Si dangling bond with N, N, O back bonds plus an extra OH, near the interface of Si$_{2}$N$_{2}$O and Si(001), 3.4 Å into the amorphous Si2N2O from interface 2 by DFT-HSE06 (remark: one site in one model; the site was built around H, so may be tight; a lower structure may be missing; the passivant also bonds to other atoms; not checked against measurements) -> ΔE$_{pass}$ vs. O$_{2}$ and H$_{2}$ molecules, Fermi level at the Si midgap (exothermic < 0) -3.07 eV, ΔE$_{rxn}$ for passivation (H$_{2}$O in, 1/2 H$_{2}$ out, E$_{F}$ at Si midgap, neg. = exothermic) -0.46 eV
decomposition of surface-bound CH$_{3}$CH$_{2}$I to surface-bound C$_{2}$H$_{5}$ and I on Mo(110) with 1.8 coadsorbed CH$_{2}$CHCHCH$_{2}$ per nm², 1.12 nm² cell by harmonic transition-state theory on r2SCAN+rVV10//rev-vdW-DF2 (remark: the same calculation in rev-vdW-DF2 missed its lab check on clean surfaces' barriers; the layer has a lower arrangement that the search missed; any barrier to entering the layer is left out; the saddle is mainly another motion than the bond's breaking; further bonds break past the saddle) -> log10 of the reactive sticking probability at 300 °C, assuming no blocking by the layer 0.0
NbAl3 (I4/mmm), D022 structure, under a constant hydrostatic tension of 2 GPa, in tension along [001], other stresses relaxed, stress and strain counted from the hydrostatic state by DFT-PBEsol -> σ$_{true}$ (tension, ε = 1%) 2.53 GPa, σ$_{true}$ (tension, ε = 2.5%) 6.13 GPa, σ$_{true}$ (tension, ε = 5%) 11.6 GPa, σ$_{true}$ (tension, ε = 7.5%) 16.3 GPa, σ$_{true}$ (tension, ε = 10%) 20.2 GPa, σ$_{true}$ (tension, ε = 12.5%) 23.4 GPa
Zn2SnO4 (P4122) with Mo on 6.25% of the Zn sites (1.5×10²¹ cm⁻³), periodic array of neutral dopants, site beside 6 O, at the undoped r2SCAN lattice, no spin-orbit coupling by LAK on r2SCAN geometries (remark: the same calculation in HSE06 missed its lab check) -> Fermi energy referenced to the VBM 3.673 eV, blue shift of the absorption edge 1.394 eV, optical (conductivity) effective mass of electrons 0.486 m_e, unscreened plasma energy ħω_p 2.09 eV
Rh (No. 225), brittle cleavage along a (111) sheet of Mn solutes occupying Rh lattice sites, 4.0 Mn per nm² or 1 per 4 primitive cells of the plane, neutral cell, cut between atomic planes 2.19 Å apart by RPBE on rescaled r2SCAN geometries (remark: not checked against measurements) -> change in unrelaxed cleavage energy per Mn atom with respect to the pristine crystal -0.03 eV, rigid-block cohesive strength estimated at the separation of maximum traction in r2SCAN 28.6 GPa, estimated change in peak cohesive stress (σ$_{max}$ − σ$_{max}$,pure)/σ$_{max}$,pure at the r2SCAN peak-traction opening -4.1 %
polar orthorhombic HfO$_{2}$ (No. 29), Sc on the Hf site complexed with Zr on the Hf site (Sc$_{\mathrm{Hf}}$–Zr$_{\mathrm{Hf}}$), charge 0, spin 1/2, about C1 symmetry, nucleus: Zr with 7 O at 2.02 to 2.29 Å, part of the defect, 3.73 Å from the atom with the most spin by r2SCAN on HSE06 geometries (remark: the isotropic part is numerically unsure by about 3 MHz; the electron may be partly the host's own; the isotropic part lacks core polarization; in a test radical the isotropic part was over 25% off the all-electron value) -> ⁹¹Zr Fermi contact term A$_{iso}$ 1.19 MHz
SiMe3(OMe) adsorbed on bare monoclinic ZrO2(-111), coverage 0.75 per nm², intact by r2SCAN+rVV10 (remark: at best metastable, as a reacted form is lower in r2SCAN+rVV10) -> slab deformation energy 0.18 eV, E(adsorbate in adsorbed geometry) − E(relaxed free adsorbate) 0.11 eV, interaction energy of the deformed adsorbate and surface -1.58 eV, dispersion component of the adsorption energy from the nonlocal correlation functional -0.48 eV
amorphous oxide with a metal composition of In:Ga:Zn = 5:1:6, Zn atom (neighbours O at 1.91, 1.95 and 2.04 Å; H at 1.60 Å; nearest metal In at 2.86 Å; 1.6 Å from the defect) at an O vacancy holding one H (charge -1; as H on metal; the missing O was bonded to 3 In and 1 Zn; nearest metals Zn at 1.7 Å, In at 1.9 Å, In at 2.7 Å, Zn at 3.1 Å and In at 3.2 Å) by HSE06 on r2SCAN geometries (remark: such values missed their lab check; a learned potential made the glass; metals trap two of the electrons, and in HSE06 such forms are almost never as stable as charge +1) -> nuclear quadrupole coupling constant C_Q of ⁶⁷Zn 19.6 MHz, EFG asymmetry parameter η 0.41
RuAl(110) (clean surface), F atom (bonded to C; one of 6 alike) of intact adsorbed hexafluoroacetylacetone (enol), coverage 1.00 per nm² by RPBE ΔSCF on r2SCAN+rVV10 geometries (remark: not checked against measurements) -> core-level F 1s binding-energy shift (relative to F bonded to C in gaseous Hhfac, a mean over 6 such atoms, after adding the adsorbate-free surface's work function) -2.30 eV
inward H diffusion step at the TiSi(210) surface terminated by Si and Ti, axes b < c < a, the most weakly bound atom of an adsorbed layer of 10.3 H atoms/nm² (10 per cell), with the others left on the surface, from its most stable site up to 2.15 Å deep to that 2.15 to 4.3 Å deep, no tunneling by rev-vdW-DF2 + harmonic transition-state theory (remark: not checked against measurements; the saddle leads to a state with another adatom moved) -> decadic logarithm of the 200 °C rate coefficient in s⁻¹ 3.4, decadic logarithm of the 300 °C rate coefficient in s⁻¹ 5.2, decadic logarithm of the 400 °C rate coefficient in s⁻¹ 6.4
single Mo adatom on the Al(111) surface whose outermost layer is one-quarter Si by transition-state theory on PBEsol with r2SCAN+rVV10's prefactor (remark: not checked against measurements; the adatom is metastable, as it's lower once it enters or rearranges the surface; the added element's arrangement is assumed; the prefactor is assumed, and may be tenfold off; only a scale, as the barrier is under 3 kT) -> surface exchange rate per path for the adatom at 400 °C 5.4e+11 s⁻¹
β-Ga2O3 (C2/m), C on O's site next to Ge on Ga's site, charge 0, spin 1/2, on the Ga site with 4 O at a mean 1.84 Å and the O site with 3 Ga at a mean 1.87 Å, about C1 symmetry, nucleus: C with 1 Ge at 1.83 Å and 2 Ga at 1.89 to 1.93 Å, part of the defect and with the most spin by PBEsol on HSE06 geometries -> isotropic ¹³C hyperfine coupling constant 74.2 MHz, axial component b of the carbon-13 hyperfine tensor (A∥ = a + 2b) 66.7 MHz, Voronoi spin population of the atom 0.757 electrons